* AlB$_2$N$_3$ (R32, No. 155): DFT (LDA) cell volume per atom 9.7 Å3/atom